Simulation summary

[PBE] zinc blende CSn (remark: without LO-TO splitting): highest phonon wavenumber at q = 0 (without LO–TO splitting) = 536 cm^-1
[PBEsol] CdHgSSe [R3m, No. 160] (remark: without LO-TO splitting): highest phonon wavenumber at q = 0 (without LO–TO splitting) = 257 cm^-1